| formula | symmetry | system | method | remark | result |
|---|---|---|---|---|---|
| Mg3La2LuN3O3 | No. 12 | - | HISS | doubtful | hole mass (harmonic mean over directions) 0.634 m_e |
| Be2Zn3S5 | No. 160 | under an applied pressure of 2.5 GPa | HSE06 | - | calculated smallest direct gap 4.170 eV; hole mass (harmonic mean over directions) 0.499 m_e |
| BeHg4Se5 | I-4 | +0.8% biaxial strain in the (100) plane | SOGGA | - | volume 25.7 Å³/atom |
| Ti2Ni3Si4 | No. 164 | - | M06-SX | - | calculated band gap 0.00 eV |